First-principles data

r2SCANh run on Al8 As16 Ga7 Sb1 [#160] finished: volume = 23.3 Å3/atom
r2SCAN+U run on La1 Ni1 O4 [#2] finished: B0 = 111 GPa
r²SCAN run on Co3 Pd1 [#129] finished: rigidity modulus = 61 GPa, elastic modulus = 164 GPa
r2SCAN+rVV10 run on Cd1 F4 Hg1 [#123] finished: ΔEf = -2.09 eV atom⁻¹
r2SCAN+rVV10 run on I6 Li2 Th1 [#162] finished: volume = 36.6 Å3/atom
r2SCAN+rVV10 run on Ac4 Br1 O8 Sb1 Si2 [#11] finished: volume = 17.8 Å3/atom
r²SCAN run on Ag1 Cr2 F7 [#15], (100) surface finished: E_ads of CO (this calculation's functional) = -1.01 eV, intramolecular bond distance in adsorbed CO = 1.129 angstrom
r2SCAN+rVV10 run on Al1 Ca4 Na1 O24 Sn3 Te4 [#149] finished: crystal density = 5.08 g/cm3, E_compound − E_competing phases = 21 meV/atom, cohesion energy = 4.87 eV atom⁻¹
HSE06 with spin-orbit coupling run on Cs1 S1 Se2 Sn1 [#2] finished: calculated band-gap energy = 1.98 eV
r2SCAN+rVV10 run on Li2 Mo3 S1 Se3 [#1] finished: ΔEf = -0.93 eV atom⁻¹
r²SCAN run on Al2 In1 P3 [#9], (010) surface finished: surface energy per unit area = 0.88 J m⁻²
r²SCAN run on Be2 O5 Y2 [#15], (112̄) surface (remark: may be polar) finished: surface energy per unit area = 1.48 J m⁻²
r²SCAN run on Cu4 Ge1 Ni1 [#129] finished: B0 = 161 GPa
an optimally tuned hybrid (PBE-based, with a spin-orbit correction) run on delafossite CuAlO2 [R-3m] finished: calculated band gap indirectness (E_dir − Eg) from the optimally tuned hybrid = 0.46 eV
r2SCAN+rVV10 run on Ge1 Ru4 Sn1 Ti2 [#141] finished: rigidity modulus = 131 GPa, elastic modulus = 332 GPa
r2SCAN, against HSE06's band edges run on strontium lanthanum aluminate [#107], V_O defect finished: oxygen vacancy donor level below the conduction band minimum = 0.67 eV
r²SCAN run on Be3 O4 Pb1 [#190] finished: crystal density = 5.97 g/cm3, E_compound − E_competing phases = 114 meV/atom, cohesion energy = 5.61 eV atom⁻¹
r2SCAN+D4 run on Sb7 Te1 [#160] finished: B0 = 36 GPa
r2SCANh run on Au1 Cd16 Ge8 P31 Si8 [#1] finished: volume = 21.9 Å3/atom
r2SCAN+rVV10 run on zinc-blende boron phosphide [#216] finished: ΔEf = -0.49 eV atom⁻¹ [expt.: formation enthalpy -27.6 kcal/mol (cubic, 298 K)]
r²SCAN run on IrO3 [Pnna] (remark: the magnetic order is undecided) finished: highest magnetic moment on any atom = 0.36 Bohr magnetons, magnetization = 0.00 T, min(E_non-FM) − EFM = -3 meV per magnetic atom
r2SCAN+rVV10 run on Ca1 Li1 Mg3 N3 [#160], (112̄0) surface finished: surface energy per unit area = 1.75 J m⁻²
r²SCAN run on Eu3 Ga1 O1 [#127] finished: highest magnetic moment on any atom = 6.69 Bohr magnetons, magnetization = 0.00 T, Fermi-level spin polarization magnitude = 0.00 %, min(E_non-FM) − EFM = -10 meV per magnetic atom
r2SCAN+rVV10 run on Be4N2HF [I-42m] finished: net spin moment = 0.00 μ_B/atom
r2SCAN+D4 run on scandium(III) sulfide [#12] finished: rigidity modulus = 25 GPa, elastic modulus = 63 GPa
r²SCAN run on Ge1 Ni4 Sn1 [#31] finished: crystal density = 9.33 g/cm3, cohesion energy = 4.44 eV atom⁻¹, Fermi-level density of states = 0.523 per eV per atom
r2SCAN+rVV10 run on Br10 C2 Ca3 Pr4 [#2] finished: crystal density = 4.51 g/cm3, E_compound − E_competing phases = 83 meV/atom
PBEsol run on Be2 Pd1 Ru1 [#51] finished: B0 = 213 GPa
r²SCAN run on B8 F1 N1 Sc6 [#156] finished: crystal density = 3.73 g/cm3, cohesion energy = 6.24 eV atom⁻¹, Fermi-level density of states = 0.261 per eV per atom
r2SCAN+rVV10 run on F9 V2 [#14] finished: rigidity modulus = 16 GPa, elastic modulus = 37 GPa
r²SCAN run on calcium oxide [#194], (112̄8) surface finished: surface energy per unit area = 1.19 J m⁻² [expt.: CaO (Fm-3m): mean surface energy 1.31 J/m² (heat of solution)]
HSE06 run on Au3 Mg4 Na3 O12 Sb2 [#12] finished: calculated band-gap energy = 1.88 eV